DFT results

Formula	Symmetry	Case	Functional	Remark	Result
ZnGeN2	I-42d, No. 122	-	SOGGA	-	CBM effective mass 0.17 mₑ
Si2Te3	P-31m, No. 162	-	r2SCAN+rVV10	-	volume per atom 28.3 Å3/atom
intermetallic Fe4Ni3Pt	I4/mmm, No. 139	-	DFT (PBEsol)	-	volume per atom 11.5 Å3/atom
Ni5Si2	P2/m	Ag substituting for Ni (11-fold site), 1 in 20	hybrid DFT (HSE06)	-	substitutional energy 1.41 eV
Hf3S3Se2Te	R3	sheet, 1 layer	HLE16	doubtful	E_vac − E_CBM 6.03 eV
intermetallic CoAl5	P-3m1, No. 164	(11-20) face, 8.4 Å film	DFT (r2SCAN)	doubtful	density of electronic states g(E) within roughly 0.2 eV on either side of the Fermi level 0.468 states/eV per atom
TiRu2NiAl2	P4mm	Cd substituting for Al (next to 5 Al, 4 Ni, 4 Ru and 1 Ti), 1 in 8	hybrid DFT (HSE06)	-	substitutional energy 2.38 eV
intermetallic NbPd2	I4/mmm, No. 139	(110) face, 11.8 Å film	DFT (PBEsol)	-	calculated energy band gap 0.00 eV
Hf3PtS4Te4	P2/m, No. 10	-	rVV10	-	volume per atom 27.0 Å3/atom
Cd2ZnS2Te	P3m1, No. 156	-	DFT (PBEsol)	-	minimum optical phonon frequency ω_min at the Γ point (imaginary modes negative) 30.34 cm⁻¹
AgBi2O3F	P2_1/m, No. 11	-	optPBE-vdW	doubtful: it includes the strain energy of another functional's geometry	E_form -1.36 eV/atom
beryllium hydride (BeH2)	I-42d, No. 122	(110) face, 11.1 Å film	DFT (LDA)	-	E_vac − E_CBM 2.46 eV
intermetallic Sc3ZrGa12	P4/mmm, No. 123	Nb_Sc (site 2 of 2), 1 in 6	r2SCAN+SOC	-	density of electronic states g(E) within roughly 0.4 eV on either side of the Fermi level 0.363 states/eV per atom
SrHOBr	C2/m	N substituting for O, 1 in 8	hybrid DFT (HSE06)	doubtful	calculated max. energy gap near E_F 2.716 eV
intermetallic MgScRh4	F-43m, No. 216	V_Mg^{0}, 24-atom cell	v2-sregTM	-	density of electronic states g(E) within roughly 0.4 eV on either side of the Fermi level 0.896 states/eV per atom
ordered K0.4Li0.6Br	C2/m, No. 12	(010) face, 8.4 Å film	HISS	-	calculated energy band gap 5.85 eV